Relaxed structures from a DFT study of interstitial H near the interface of pseudomorphic Ge on Si(001)

They can include metastable forms and reference structures, such as a clean host or a free molecule. Learned potentials proposed many of the starting structures, and made any amorphous part.

A periodic cell (Ge120HSi120, charge -1), relaxed in r2SCAN:
241
Lattice="12.174 0 0 0 12.174 0 0 0 33.8162" pbc="T T T"
Ge 7.907 0.621 0.723
Ge 11.559 1.839 0.72
Ge 3.032 3.062 0.728
Ge 6.688 4.275 0.725
Ge 10.341 5.493 0.723
Ge 1.821 6.712 0.724
Ge 5.475 7.931 0.729
Ge 9.126 9.143 0.722
Ge 0.602 10.362 0.72
Ge 4.255 11.579 0.724
Ge 12.169 0.013 2.184
Ge 3.646 1.231 2.185
Ge 7.299 2.446 2.185
Ge 10.951 3.664 2.184
Ge 2.425 4.885 2.19
Ge 6.081 6.1 2.187
Ge 9.734 7.317 2.186
Ge 1.212 8.537 2.186
Ge 4.866 9.755 2.189
Ge 8.518 10.968 2.184
Ge 1.822 0.618 3.64
Ge 5.474 1.835 3.64
Ge 9.126 3.052 3.64
Ge 0.602 4.271 3.643
Ge 4.256 5.487 3.642
Ge 7.909 6.705 3.641
Ge 11.562 7.923 3.641
Ge 3.04 9.14 3.641
Ge 6.694 10.358 3.642
Ge 10.345 11.574 3.64
Ge 6.085 0.009 5.1
Ge 9.736 1.225 5.098
Ge 1.214 2.442 5.098
Ge 4.867 3.66 5.099
Ge 8.519 4.877 5.099
Ge 12.169 6.096 5.1
Ge 3.649 7.313 5.099
Ge 7.302 8.53 5.1
Ge 10.954 9.747 5.099
Ge 2.432 10.965 5.099
Ge 7.913 0.613 6.557
Ge 11.565 1.829 6.556
Ge 3.043 3.046 6.555
Ge 6.695 4.264 6.557
Ge 10.346 5.482 6.558
Ge 1.825 6.699 6.556
Ge 5.477 7.917 6.556
Ge 9.13 9.134 6.557
Ge 0.608 10.351 6.556
Ge 4.26 11.569 6.556
Ge 0 0.002 8.015
Ge 3.653 1.219 8.014
Ge 7.306 2.437 8.015
Ge 10.957 3.654 8.014
Ge 2.437 4.871 8.013
Ge 6.088 6.089 8.014
Ge 9.739 7.307 8.016
Ge 1.218 8.524 8.015
Ge 4.87 9.741 8.014
Ge 8.522 10.959 8.015
Ge 1.828 0.606 9.472
Ge 5.48 1.824 9.471
Ge 9.134 3.042 9.472
Ge 0.613 4.258 9.47
Ge 4.263 5.477 9.472
Ge 7.915 6.694 9.472
Ge 11.568 7.911 9.473
Ge 3.046 9.129 9.473
Ge 6.697 10.345 9.47
Ge 10.35 11.563 9.472
Ge 9.742 1.214 10.931
Ge 1.221 2.431 10.93
Ge 4.873 3.649 10.93
Ge 8.526 4.867 10.93
Ge 0.007 6.083 10.928
Ge 3.656 7.301 10.931
Ge 7.308 8.519 10.932
Ge 10.96 9.736 10.931
Ge 2.438 10.954 10.931
Ge 6.088 12.169 10.929
Ge 7.916 0.598 12.384
Ge 11.571 1.817 12.387
Ge 3.049 3.037 12.387
Ge 6.701 4.254 12.386
Ge 10.357 5.468 12.384
Ge 1.832 6.689 12.389
Ge 5.484 7.907 12.389
Ge 9.136 9.123 12.388
Ge 0.614 10.341 12.389
Ge 4.265 11.559 12.389
Ge 3.658 1.21 13.847
Ge 7.307 2.422 13.839
Ge 10.962 3.642 13.845
Ge 2.442 4.861 13.846
Ge 6.095 6.078 13.844
Ge 9.752 7.293 13.84
Ge 1.225 8.514 13.848
Ge 4.876 9.732 13.846
Ge 8.528 10.948 13.845
Ge 0.007 12.166 13.849
Ge 1.834 0.599 15.305
Ge 5.486 1.815 15.303
Ge 9.134 3.024 15.294
Ge 0.616 4.248 15.3
Ge 4.271 5.465 15.301
Ge 7.929 6.679 15.293
Ge 11.573 7.901 15.303
Ge 3.053 9.119 15.304
Ge 6.704 10.338 15.301
Ge 10.355 11.553 15.302
Ge 9.747 1.204 16.765
Ge 1.224 2.424 16.768
Ge 4.877 3.64 16.769
Ge 8.525 4.845 16.755
Ge 0.007 6.071 16.762
Ge 3.664 7.29 16.764
Ge 7.325 8.505 16.752
Ge 10.965 9.727 16.764
Ge 2.446 10.945 16.767
Ge 6.097 12.164 16.767
Si 5.506 7.892 18.149
Si 7.923 0.597 18.171
Si 11.572 1.812 18.169
Si 3.05 3.033 18.171
Si 6.705 4.246 18.17
Si 10.349 5.448 18.151
Si 1.835 6.68 18.163
Si 9.14 9.117 18.166
Si 0.619 10.333 18.164
Si 4.273 11.553 18.168
Si 3.66 1.206 19.524
Si 7.312 2.421 19.527
Si 10.961 3.635 19.526
Si 2.44 4.858 19.529
Si 6.097 6.074 19.521
Si 9.736 7.269 19.496
Si 1.227 8.505 19.517
Si 4.907 9.715 19.495
Si 8.534 10.945 19.526
Si 0.009 12.159 19.522
Si 3.083 9.098 20.846
Si 1.83 0.6 20.885
Si 5.483 1.816 20.889
Si 9.137 3.035 20.893
Si 0.611 4.245 20.891
Si 4.272 5.466 20.885
Si 7.919 6.688 20.883
Si 11.563 7.869 20.851
Si 6.709 10.339 20.884
Si 10.36 11.563 20.889
Si 4.876 3.641 22.25
Si 0.003 6.073 22.245
Si 3.661 7.292 22.244
Si 7.316 8.516 22.248
Si 10.929 9.681 22.184
Si 2.506 10.927 22.179
Si 6.091 12.165 22.25
Si 9.741 1.208 22.255
Si 1.225 2.421 22.252
Si 8.523 4.868 22.251
Si 0.733 10.01 23.346
Si 7.909 0.619 23.614
Si 11.539 1.909 23.606
Si 3.053 3.025 23.609
Si 6.696 4.264 23.613
Si 10.338 5.51 23.609
Si 1.841 6.652 23.602
Si 5.487 7.908 23.605
Si 9.132 9.145 23.616
Si 4.267 11.555 23.614
H 0.304 11.265 24.294
Si 3.652 1.208 24.968
Si 7.297 2.445 24.979
Si 10.942 3.702 24.983
Si 2.444 4.844 24.976
Si 6.088 6.089 24.971
Si 9.73 7.328 24.976
Si 1.245 8.444 24.98
Si 4.875 9.734 24.971
Si 8.517 10.971 24.97
Si 12.05 0.343 25.243
Si 5.468 1.836 26.337
Si 9.122 3.061 26.341
Si 0.606 4.28 26.34
Si 4.261 5.485 26.334
Si 7.907 6.711 26.335
Si 11.558 7.932 26.334
Si 3.043 9.145 26.332
Si 6.693 10.361 26.335
Si 1.856 0.673 26.402
Si 10.276 11.599 26.407
Si 6.076 0.013 27.7
Si 9.701 1.255 27.738
Si 1.22 2.483 27.733
Si 4.864 3.663 27.701
Si 8.512 4.886 27.7
Si 12.172 6.107 27.694
Si 3.647 7.317 27.693
Si 7.301 8.536 27.696
Si 10.954 9.752 27.701
Si 2.424 10.963 27.696
Si 7.878 0.638 29.088
Si 11.557 1.848 29.066
Si 3.047 3.083 29.087
Si 6.687 4.279 29.062
Si 10.344 5.494 29.055
Si 1.822 6.718 29.057
Si 5.472 7.931 29.056
Si 9.124 9.147 29.059
Si 0.601 10.367 29.061
Si 4.25 11.582 29.057
Si 12.164 0.021 30.425
Si 3.643 1.236 30.424
Si 7.278 2.462 30.441
Si 10.949 3.672 30.426
Si 2.432 4.905 30.438
Si 6.078 6.106 30.419
Si 9.733 7.32 30.419
Si 1.211 8.541 30.42
Si 4.86 9.757 30.418
Si 8.511 10.973 30.421
Si 1.817 0.627 31.783
Si 5.459 1.847 31.795
Si 9.12 3.062 31.784
Si 0.602 4.282 31.785
Si 4.257 5.507 31.792
Si 7.907 6.712 31.778
Si 11.559 7.929 31.78
Si 3.036 9.149 31.782
Si 6.687 10.363 31.78
Si 10.339 11.582 31.78
Si 6.079 0.015 33.138
Si 9.731 1.233 33.134
Si 1.21 2.452 33.135
Si 4.855 3.673 33.145
Si 8.513 4.887 33.138
Si 12.167 6.105 33.137
Si 3.648 7.329 33.144
Si 7.297 8.537 33.136
Si 10.95 9.754 33.133
Si 2.428 10.974 33.136

A periodic cell (Ge120HSi120, charge +1), relaxed in r2SCAN:
241
Lattice="12.174 0 0 0 12.174 0 0 0 33.8162" pbc="T T T"
Ge 7.911 0.616 0.728
Ge 11.563 1.834 0.727
Ge 3.039 3.053 0.731
Ge 6.692 4.269 0.728
Ge 10.345 5.487 0.729
Ge 1.824 6.705 0.729
Ge 5.478 7.923 0.73
Ge 9.128 9.138 0.727
Ge 0.607 10.356 0.728
Ge 4.259 11.573 0.728
Ge 12.172 0.007 2.189
Ge 3.651 1.225 2.189
Ge 7.302 2.442 2.189
Ge 10.954 3.659 2.189
Ge 2.431 4.878 2.191
Ge 6.084 6.094 2.19
Ge 9.736 7.312 2.19
Ge 1.215 8.53 2.191
Ge 4.868 9.748 2.191
Ge 8.52 10.963 2.189
Ge 1.825 0.614 3.643
Ge 5.477 1.832 3.644
Ge 9.129 3.049 3.644
Ge 0.606 4.267 3.645
Ge 4.259 5.484 3.644
Ge 7.911 6.701 3.644
Ge 11.563 7.919 3.644
Ge 3.042 9.136 3.644
Ge 6.695 10.354 3.645
Ge 10.347 11.571 3.643
Ge 6.086 0.006 5.102
Ge 9.738 1.222 5.101
Ge 1.216 2.44 5.101
Ge 4.868 3.657 5.101
Ge 8.521 4.875 5.101
Ge 12.172 6.093 5.102
Ge 3.65 7.31 5.102
Ge 7.303 8.527 5.102
Ge 10.955 9.745 5.102
Ge 2.433 10.962 5.101
Ge 7.913 0.612 6.558
Ge 11.565 1.829 6.557
Ge 3.043 3.047 6.557
Ge 6.695 4.264 6.557
Ge 10.347 5.482 6.558
Ge 1.825 6.699 6.558
Ge 5.477 7.916 6.558
Ge 9.129 9.134 6.557
Ge 0.608 10.351 6.558
Ge 4.26 11.569 6.557
Ge -0.001 0.003 8.015
Ge 3.652 1.22 8.015
Ge 7.304 2.438 8.015
Ge 10.956 3.655 8.015
Ge 2.434 4.872 8.014
Ge 6.086 6.09 8.015
Ge 9.738 7.307 8.015
Ge 1.216 8.525 8.015
Ge 4.868 9.742 8.015
Ge 8.521 10.959 8.015
Ge 1.826 0.609 9.471
Ge 5.478 1.827 9.471
Ge 9.131 3.044 9.471
Ge 0.609 4.261 9.471
Ge 4.261 5.479 9.471
Ge 7.913 6.697 9.471
Ge 11.565 7.914 9.472
Ge 3.043 9.132 9.472
Ge 6.695 10.348 9.471
Ge 10.348 11.566 9.471
Ge 6.086 0 10.928
Ge 9.739 1.217 10.928
Ge 1.218 2.435 10.928
Ge 4.87 3.653 10.928
Ge 8.522 4.87 10.928
Ge 0.001 6.087 10.928
Ge 3.652 7.305 10.929
Ge 7.304 8.522 10.929
Ge 10.956 9.74 10.929
Ge 2.434 10.957 10.929
Ge 7.913 0.606 12.383
Ge 11.566 1.824 12.384
Ge 3.045 3.042 12.384
Ge 6.697 4.26 12.384
Ge 10.35 5.476 12.383
Ge 1.827 6.694 12.385
Ge 5.479 7.912 12.385
Ge 9.13 9.129 12.385
Ge 0.609 10.346 12.385
Ge 4.261 11.564 12.385
Ge 3.653 1.216 13.843
Ge 7.303 2.431 13.84
Ge 10.957 3.649 13.841
Ge 2.437 4.867 13.842
Ge 6.089 6.085 13.842
Ge 9.742 7.301 13.84
Ge 1.218 8.52 13.843
Ge 4.87 9.738 13.842
Ge 8.522 10.955 13.842
Ge 0 12.172 13.843
Ge 1.827 0.606 15.297
Ge 5.479 1.824 15.298
Ge 9.131 3.036 15.293
Ge 0.61 4.256 15.294
Ge 4.264 5.473 15.296
Ge 7.918 6.69 15.294
Ge 11.566 7.909 15.297
Ge 3.045 9.127 15.297
Ge 6.696 10.346 15.297
Ge 10.349 11.562 15.297
Ge 9.739 1.212 16.758
Ge 1.219 2.432 16.759
Ge 4.871 3.649 16.762
Ge 8.52 4.859 16.754
Ge 0 6.08 16.756
Ge 3.656 7.299 16.756
Ge 7.311 8.518 16.753
Ge 10.957 9.735 16.758
Ge 2.438 10.954 16.758
Ge 6.088 12.172 16.761
Si 7.914 0.607 18.164
Si 11.565 1.823 18.158
Si 3.044 3.04 18.163
Si 6.698 4.256 18.164
Si 10.347 5.463 18.152
Si 1.83 6.684 18.155
Si 5.489 7.902 18.153
Si 9.132 9.128 18.163
Si 0.611 10.342 18.157
Si 4.262 11.563 18.163
Si 3.655 1.216 19.52
Si 7.304 2.43 19.521
Si 10.956 3.644 19.518
Si 2.437 4.865 19.52
Si 6.091 6.082 19.518
Si 9.728 7.285 19.501
Si 1.222 8.512 19.505
Si 4.892 9.732 19.501
Si 8.522 10.954 19.521
Si 0.002 12.169 19.509
Si 11.565 7.872 20.846
Si 3.07 9.097 20.847
Si 1.819 0.609 20.873
Si 5.479 1.824 20.884
Si 9.13 3.042 20.882
Si 0.609 4.25 20.877
Si 4.266 5.469 20.878
Si 7.913 6.692 20.883
Si 6.699 10.346 20.886
Si 10.353 11.573 20.874
Si 6.086 0 22.245
Si 9.726 1.213 22.248
Si 1.231 2.434 22.248
Si 4.875 3.65 22.245
Si 8.519 4.868 22.246
Si 0 6.073 22.243
Si 3.666 7.293 22.242
Si 7.305 8.52 22.245
Si 10.909 9.694 22.185
Si 2.501 10.948 22.186
Si 0.713 10.036 23.376
Si 7.902 0.621 23.613
Si 11.537 1.909 23.587
Si 3.052 3.041 23.608
Si 6.695 4.266 23.611
Si 10.337 5.502 23.605
Si 1.843 6.651 23.594
Si 5.483 7.909 23.609
Si 9.124 9.132 23.619
Si 4.27 11.558 23.62
H 0.299 11.262 24.294
Si 3.658 1.222 24.966
Si 7.298 2.445 24.976
Si 10.939 3.702 24.991
Si 2.444 4.852 24.981
Si 6.087 6.088 24.975
Si 9.729 7.313 24.977
Si 1.245 8.445 24.998
Si 4.88 9.734 24.973
Si 8.512 10.97 24.965
Si 12.068 0.318 25.21
Si 5.476 1.833 26.34
Si 9.116 3.061 26.343
Si 0.608 4.281 26.343
Si 4.263 5.486 26.339
Si 7.906 6.704 26.34
Si 11.551 7.92 26.338
Si 3.056 9.14 26.338
Si 6.697 10.354 26.34
Si 1.873 0.658 26.4
Si 10.28 11.58 26.4
Si 6.083 0.007 27.7
Si 9.711 1.257 27.738
Si 1.217 2.481 27.739
Si 4.868 3.662 27.703
Si 8.515 4.884 27.707
Si 12.172 6.103 27.708
Si 3.652 7.311 27.703
Si 7.303 8.529 27.701
Si 10.963 9.745 27.712
Si 2.428 10.954 27.711
Si 7.89 0.623 29.084
Si 11.56 1.841 29.079
Si 3.054 3.069 29.084
Si 6.691 4.272 29.066
Si 10.344 5.489 29.065
Si 1.826 6.71 29.066
Si 5.477 7.924 29.064
Si 9.126 9.138 29.064
Si 0.606 10.359 29.076
Si 4.26 11.573 29.064
Si 12.17 0.012 30.432
Si 3.649 1.226 30.426
Si 7.292 2.452 30.436
Si 10.952 3.669 30.433
Si 2.434 4.891 30.436
Si 6.083 6.098 30.425
Si 9.737 7.314 30.426
Si 1.216 8.53 30.43
Si 4.867 9.748 30.425
Si 8.519 10.965 30.426
Si 1.824 0.619 31.789
Si 5.47 1.836 31.793
Si 9.125 3.055 31.79
Si 0.607 4.274 31.791
Si 4.261 5.494 31.793
Si 7.91 6.705 31.785
Si 11.562 7.922 31.788
Si 3.043 9.141 31.788
Si 6.693 10.356 31.786
Si 10.343 11.574 31.788
Si 6.085 0.008 33.142
Si 9.736 1.227 33.142
Si 1.215 2.445 33.143
Si 4.863 3.664 33.145
Si 8.518 4.881 33.143
Si 12.171 6.098 33.145
Si 3.651 7.317 33.146
Si 7.302 8.53 33.141
Si 10.954 9.748 33.142
Si 2.433 10.966 33.143

A periodic cell (Ge120HSi120, net moment 1 μB), relaxed in r2SCAN:
241
Lattice="12.174 0 0 0 12.174 0 0 0 33.8162" pbc="T T T"
Ge 7.901 0.605 0.727
Ge 11.555 1.825 0.723
Ge 3.031 3.044 0.726
Ge 6.685 4.26 0.725
Ge 10.338 5.477 0.723
Ge 1.817 6.696 0.722
Ge 5.468 7.912 0.724
Ge 9.121 9.129 0.723
Ge 0.599 10.348 0.722
Ge 4.25 11.564 0.724
Ge 12.168 0 2.185
Ge 3.645 1.218 2.186
Ge 7.298 2.434 2.186
Ge 10.95 3.652 2.185
Ge 2.426 4.872 2.187
Ge 6.08 6.087 2.186
Ge 9.733 7.304 2.185
Ge 1.211 8.522 2.184
Ge 4.862 9.739 2.186
Ge 8.514 10.954 2.187
Ge 1.82 0.609 3.64
Ge 5.472 1.826 3.64
Ge 9.125 3.044 3.64
Ge 0.602 4.262 3.641
Ge 4.255 5.478 3.641
Ge 7.908 6.696 3.64
Ge 11.56 7.913 3.639
Ge 3.037 9.131 3.64
Ge 6.689 10.347 3.641
Ge 10.342 11.565 3.639
Ge 6.084 0.001 5.098
Ge 9.737 1.218 5.098
Ge 1.215 2.436 5.098
Ge 4.867 3.653 5.098
Ge 8.519 4.87 5.098
Ge 12.171 6.089 5.099
Ge 3.649 7.305 5.098
Ge 7.302 8.522 5.099
Ge 10.954 9.74 5.098
Ge 2.432 10.958 5.098
Ge 7.912 0.61 6.554
Ge 11.564 1.827 6.554
Ge 3.043 3.043 6.554
Ge 6.694 4.262 6.555
Ge 10.346 5.479 6.555
Ge 1.825 6.696 6.555
Ge 5.476 7.914 6.555
Ge 9.129 9.132 6.555
Ge 0.607 10.349 6.555
Ge 4.259 11.566 6.555
Ge 0.002 0.002 8.013
Ge 3.654 1.219 8.014
Ge 7.306 2.437 8.013
Ge 10.959 3.654 8.012
Ge 2.438 4.87 8.012
Ge 6.089 6.089 8.013
Ge 9.741 7.306 8.013
Ge 1.219 8.524 8.013
Ge 4.871 9.741 8.014
Ge 8.524 10.96 8.012
Ge 1.829 0.61 9.471
Ge 5.481 1.828 9.47
Ge 9.134 3.045 9.469
Ge 0.613 4.261 9.468
Ge 4.264 5.48 9.47
Ge 7.916 6.698 9.469
Ge 11.569 7.914 9.47
Ge 3.046 9.132 9.47
Ge 6.699 10.352 9.468
Ge 10.351 11.567 9.469
Ge 6.093 0.003 10.928
Ge 9.746 1.22 10.927
Ge 1.223 2.437 10.929
Ge 4.876 3.655 10.928
Ge 8.528 4.872 10.927
Ge 0.009 6.088 10.925
Ge 3.658 7.307 10.928
Ge 7.313 8.527 10.925
Ge 10.964 9.742 10.928
Ge 2.441 10.959 10.929
Ge 7.921 0.612 12.384
Ge 11.572 1.828 12.386
Ge 3.05 3.047 12.385
Ge 6.703 4.264 12.384
Ge 10.359 5.477 12.38
Ge 1.833 6.698 12.385
Ge 5.488 7.92 12.379
Ge 9.14 9.133 12.384
Ge 0.616 10.35 12.386
Ge 4.268 11.568 12.386
Ge 0.009 0.002 13.845
Ge 3.661 1.222 13.844
Ge 7.317 2.439 13.843
Ge 10.965 3.655 13.844
Ge 2.443 4.873 13.844
Ge 6.102 6.097 13.835
Ge 9.758 7.305 13.835
Ge 1.228 8.525 13.844
Ge 4.881 9.742 13.843
Ge 8.534 10.96 13.841
Ge 1.835 0.615 15.299
Ge 5.49 1.831 15.296
Ge 9.141 3.045 15.302
Ge 0.617 4.265 15.301
Ge 4.276 5.494 15.287
Ge 7.936 6.692 15.287
Ge 11.577 7.915 15.3
Ge 3.055 9.134 15.299
Ge 6.71 10.35 15.296
Ge 10.358 11.568 15.3
Ge 4.891 3.672 16.742
Ge 7.336 8.518 16.744
Ge 6.103 0.004 16.756
Ge 9.751 1.219 16.765
Ge 1.229 2.44 16.763
Ge 8.535 4.874 16.763
Ge 0.011 6.091 16.765
Ge 3.665 7.309 16.762
Ge 10.969 9.742 16.763
Ge 2.449 10.962 16.758
Si 3.067 3.073 18.139
Si 5.516 7.905 18.137
Si 7.925 0.61 18.169
Si 11.577 1.828 18.17
Si 6.708 4.266 18.163
Si 10.36 5.482 18.17
Si 1.837 6.702 18.169
Si 9.146 9.131 18.167
Si 0.623 10.353 18.161
Si 4.278 11.572 18.155
Si 3.688 1.254 19.483
Si 7.319 2.441 19.521
Si 10.967 3.654 19.526
Si 2.443 4.875 19.524
Si 6.096 6.089 19.52
Si 9.747 7.306 19.528
Si 1.221 8.53 19.522
Si 4.918 9.732 19.481
Si 8.538 10.957 19.524
Si 0.012 12.17 19.522
Si 1.858 0.673 20.822
Si 3.104 9.096 20.82
Si 5.494 1.838 20.882
Si 9.141 3.048 20.887
Si 0.617 4.262 20.888
Si 4.267 5.483 20.886
Si 7.916 6.696 20.888
Si 11.574 7.911 20.892
Si 6.709 10.349 20.884
Si 10.361 11.572 20.891
Si 2.768 11.066 21.997
Si 6.137 0.019 22.24
Si 9.758 1.226 22.25
Si 4.876 3.658 22.246
Si 7.27 8.511 22.248
Si 10.871 9.71 22.245
Si 1.232 2.439 22.254
Si 8.52 4.869 22.25
Si 12.164 6.081 22.253
Si 3.641 7.302 22.253
H 1.516 10.65 22.93
Si 7.944 0.62 23.616
Si 11.575 1.83 23.61
Si 3.052 3.051 23.611
Si 6.695 4.262 23.613
Si 10.339 5.474 23.617
Si 1.811 6.693 23.609
Si 5.456 7.905 23.613
Si 9.077 9.112 23.622
Si 4.343 11.595 23.617
Si 0.255 10.233 23.88
Si 12.113 0.038 25.043
Si 3.643 1.221 24.971
Si 7.3 2.435 24.975
Si 10.949 3.648 24.977
Si 2.425 4.87 24.976
Si 6.075 6.084 24.977
Si 9.723 7.295 24.98
Si 1.186 8.458 25.041
Si 4.856 9.733 24.971
Si 8.508 10.956 24.979
Si 1.822 0.603 26.34
Si 5.469 1.826 26.335
Si 9.12 3.042 26.342
Si 0.599 4.257 26.339
Si 4.25 5.478 26.337
Si 7.898 6.691 26.341
Si 3.031 9.135 26.34
Si 6.678 10.349 26.338
Si 11.529 7.879 26.378
Si 10.3 11.574 26.379
Si 6.07 0 27.7
Si 9.701 1.226 27.729
Si 1.204 2.431 27.699
Si 4.856 3.65 27.698
Si 8.508 4.865 27.703
Si 12.15 6.059 27.728
Si 3.639 7.304 27.698
Si 7.291 8.521 27.698
Si 10.939 9.734 27.71
Si 2.419 10.954 27.705
Si 7.881 0.613 29.079
Si 11.549 1.823 29.063
Si 3.03 3.042 29.059
Si 6.681 4.258 29.061
Si 10.325 5.461 29.08
Si 1.812 6.692 29.062
Si 5.465 7.913 29.059
Si 9.113 9.128 29.067
Si 0.592 10.345 29.065
Si 4.246 11.565 29.061
Si 3.638 1.217 30.422
Si 7.28 2.438 30.433
Si 10.94 3.64 30.433
Si 2.424 4.868 30.421
Si 6.074 6.086 30.419
Si 9.725 7.301 30.425
Si 1.205 8.519 30.422
Si 4.857 9.738 30.42
Si 8.505 10.956 30.425
Si 12.16 12.172 30.422
Si 1.813 0.608 31.781
Si 5.458 1.827 31.79
Si 9.114 3.035 31.79
Si 0.597 4.259 31.782
Si 4.25 5.477 31.782
Si 7.899 6.693 31.783
Si 11.553 7.911 31.782
Si 3.032 9.13 31.781
Si 6.681 10.346 31.785
Si 10.334 11.564 31.782
Si 6.074 -0.001 33.139
Si 9.726 1.212 33.142
Si 1.207 2.434 33.138
Si 4.855 3.654 33.142
Si 8.511 4.868 33.139
Si 12.164 6.086 33.137
Si 3.642 7.304 33.136
Si 7.293 8.52 33.138
Si 10.946 9.738 33.136
Si 2.424 10.956 33.136
